Calculated properties

## Ce₅Ga₂Ge (space group I4/mcm)
r²SCAN results
magnitude of CQ(Ge): 25.6 MHz
Ge NQR frequency ν_NQR (highest line): 4.27 MHz

## CaAlPaO₅ (space group C2/c)
r²SCAN results
magnitude of CQ(Al): 4.37 MHz
Al NQR frequency ν_NQR (highest line): 1.19 MHz
main component Vzz of the EFG tensor at Pa: 29.3 ×10²¹ V/m²
EFG asymmetry parameter η at the Pa site: 0.45

## Sc₂InC MAX phase
r²SCAN results
magnitude of CQ(In): 601 MHz
In NQR frequency ν_NQR (highest line): 100 MHz
main component Vzz of the EFG tensor at C: 0.49 ×10²¹ V/m²
EFG asymmetry parameter η at the C site: 0.00

## Ca2Au2In (space group Immm)
r²SCAN results
magnitude of CQ(In): 63.4 MHz
In NQR frequency ν_NQR (highest line): 10.0 MHz

## TiPt₈Cu₂ (space group C2/m)
r²SCAN results
magnitude of CQ(Cu): 4.36 MHz
Cu NQR frequency ν_NQR (highest line): 2.48 MHz

## CuMg₂GaS₄ (space group I-42m)
r²SCAN results
magnitude of CQ(Mg): 1.85 MHz
Mg NQR frequency ν_NQR (highest line): 0.554 MHz
main component Vzz of the EFG tensor at Ga: 0.67 ×10²¹ V/m²
EFG asymmetry parameter η at the Ga site: 0.00
magnitude of CQ(Ga): 2.78 MHz
Ga NQR frequency ν_NQR (highest line): 1.39 MHz

## MgZr₃Cu₄ (space group I4/mmm)
r²SCAN results
magnitude of CQ(Cu): 6.01 MHz
Cu NQR frequency ν_NQR (highest line): 3.01 MHz

## ScMoMn (space group Imma)
r²SCAN results
magnitude of CQ(Mo): 5.31 MHz
Mo NQR frequency ν_NQR (highest line): 1.54 MHz
main component Vzz of the EFG tensor at Mn: -3.15 ×10²¹ V/m²
EFG asymmetry parameter η at the Mn site: 0.20
magnitude of CQ(Mn): 25.1 MHz
Mn NQR frequency ν_NQR (highest line): 7.49 MHz

## Ba₂Zn(BO₃)₂ (space group C2/m)
r²SCAN results
magnitude of CQ(Zn): 21.3 MHz
Zn NQR frequency ν_NQR (highest line): 6.38 MHz
main component Vzz of the EFG tensor at B: 2.62 ×10²¹ V/m²
EFG asymmetry parameter η at the B site: 0.06
magnitude of CQ(B): 2.57 MHz
B NQR frequency ν_NQR (highest line): 1.29 MHz

## CaLa2SiN (space group P4/mmm)
r²SCAN results
magnitude of CQ(N): 1.05 MHz
N NQR frequency ν_NQR (highest line): 0.786 MHz

## Ti₂AuIn (space group Pmmn)
r²SCAN results
magnitude of CQ(In): 181 MHz
In NQR frequency ν_NQR (highest line): 29.6 MHz

## CaAs₂O₆ (space group P-31m)
r²SCAN results
magnitude of CQ(As): 10.1 MHz
As NQR frequency ν_NQR (highest line): 5.04 MHz
main component Vzz of the EFG tensor at O: -11.3 ×10²¹ V/m²
EFG asymmetry parameter η at the O site: 0.86
magnitude of CQ(O): 7.01 MHz
O NQR frequency ν_NQR (highest line): 1.90 MHz